1. ordered Sn0.5Ge0.5Te (P4/mmm, no. 123): HSE (remark: doubtful: it includes the strain energy of another functional's geometry) mixing energy relative to SnTe and GeTe in the Fm-3m structure 40.12 meV/atom
2. ordered Sn0.75Ge0.25Te (Pm-3m, no. 221): revPBE0 (remark: doubtful: the cell and its end members may not have kept one structure) mixing energy relative to SnTe and GeTe in the Fm-3m structure 22.67 meV/atom
3. ordered Sn0.25Ge0.75Te (Pm-3m, no. 221): HSE (remark: doubtful: it includes the strain energy of another functional's geometry) mixing energy relative to SnTe and GeTe in the Fm-3m structure 31.97 meV/atom